First-principles data

A neutral Re vacancy in MoReS2Te2 [Imm2] (24-atom cell, from the pure elements) was studied in r²SCAN, where its defect formation energy equals 2.39 eV.
Within GGA-PBE, an antimony substitutional in tellurium [P3$_1$21] (1 in 27) (remark: doubtful: the k-mesh, or the interpolation on it, may be too coarse) is found to have a lattice constant a of 4.568 Å, a lattice constant c of 5.852 Å, a mean distance from the doped site to its 2 nearest neighbours of 2.905 Å and a change in volume per atom of -1.900 %.
Within PBEsol+D3, a (11$\bar{2}$0) slab of LiNbO3-type zinc metagermanate (7.5 Å film) is found to have a theoretical band gap of 1.20 eV.
Cs$_2$CrFeCl$_6$ [C2/m] was studied in GGA-PBEsol, where its energy of formation equals -1.39 eV/atom.
In substituting for Ga (site 3 of 4) in Ga4PAs3 [P3m1] (1 in 16) was studied in GGA-PBE, where its lattice constant a equals 4.030 Å, its lattice constant c equals 13.27 Å, its mean distance from the doped site to its 4 nearest neighbours equals 2.582 Å and its change in volume per atom equals 1.514 %.
Within LDA, nitrogen replacing oxygen (site 4 of 4) in zinc metasilicate [Imm2] (1 in 18) is found to have a theoretical widest gap near the Fermi level of 1.720 eV and a theoretical gap between filled and empty levels of 0.474 eV.
ReMoP$_2$As$_2$ [P1] was studied in GGA-PBEsol, where its lattice constant a equals 3.106 Å, its lattice constant b equals 5.231 Å, its lattice constant c equals 5.910 Å, its density equals 8.858 g/cm³, its mean distance to the nearest neighbour equals 2.355 Å and its mean distance from Re to its 7 nearest neighbours equals 2.512 Å.
Within PBE+D3(BJ), a neutral missing tin atom in romarchite (tin(II) oxide) (32-atom cell) is found to have a mean outward shift of the defect site's first shell of neighbours of 0.187 Å and a largest shift of a host atom of 0.187 Å.
Within GGA-PBEsol, a (110) slab of β-brass (CuZn) [Pm$\bar{3}$m] (6.2 Å film) is found to have a mean distance to the nearest neighbour of 2.496 Å, a distance between the film's outermost nuclei of 4.305 Å and a shortest distance between two atoms of 2.476 Å.
Within LDA, Co$_4$Al$_3$Fe [Im$\bar{3}$m] (remark: doubtful: the average over energy may be far from the value at the Fermi level itself, and can even change the other way) is found to have a density of states within about 0.4 eV of the Fermi level of 0.606 states/eV per atom and a spin polarisation near the Fermi level of 0.22 %.
Nb2SeS3Br4 [Cm] was studied in PBE+D3(BJ), where its mean electron mass equals 1.29 m_e.
Within MACE-MPA-0 (machine-learned potential), Ge$_5$Si$_7$ [R3] is found to have an energy of formation of 0.02 eV/atom.